DFT results

optB88-vdW predicts that Hf_Zr (4-fold site) in Zr3Ge2 (space group No. 127) (1/18 substitution) (remark: doubtful: it includes the strain energy of another functional's geometry) has an energy of substitution of 0.1 eV.
GLLB-SC gives Sr2AsBr (space group No. 141) an orientationally averaged effective hole mass (harmonic average) of 0.839 mₑ.
r2SCAN meta-GGA gives YMg7C8N16 (space group P2/m) (far pair) a calculated max. energy gap near EF of 3.872 eV and a calculated HOMO-LUMO energy gap ΔEHL of 0.000 eV.
MS1 predicts that a 2D sheet of InSiS3 (space group No. 162) (2-layer) has an ionisation energy of 6.5 eV.
vdW-DF-C09 predicts that the (0001) Cr3N2 surface (space group No. 167) (4.7 Å thin film) has a DOS within ~0.2 eV of EF of 0.752 states/eV per atom.
HSE06 hybrid DFT predicts that Sb substituting for Si (site 1 of 2) in CaLaAg4Si4 (space group P4/mmm) (1 in 16) has a DOS within ~0.4 eV of EF of 0.221 states/eV per atom.
DFT-LDA predicts that a neutral S-on-Se antisite (site 2 of 2) in a sheet of Zr3S2Se4 (27-atom cell) has an E_vac − E_CBM of 5.4 eV.
PET-OMAD-S (machine-learned potential) predicts that ordered Sr4Te1.5Se1.5 (space group No. 12) has a formation energy per atom of -1.6 eV/atom.
r2SCAN+D3(BJ) predicts that Sb_Se (4-fold site) in Ag2ThRb2Se4 (space group No. 12) (doped with 8.33% antimony) has a calculated max. energy gap near EF of 0.810 eV and a calculated HOMO-LUMO energy gap ΔEHL of 0.179 eV.
HSE06 hybrid DFT gives neutral V_Na in NaRb5O2Te (space group No. 123) (36-atom supercell) a calculated max. energy gap near EF of 0.632 eV, a total magnetization of the cell of 1 μ_B and a largest single-site spin moment (m_max) of 0.553 μ_B.
HSE06 hybrid DFT predicts that SnAg2BeTe2S2 (space group No. 5) has a calculated VBM–CBM gap of 1.4 eV.
r2SCAN meta-GGA gives neutral Pt_Te in PtSTe (space group No. 12) (36-atom supercell, referenced to the pure elements) (remark: doubtful: it includes the strain energy of another functional's geometry) a formation energy E_f of 1.2 eV.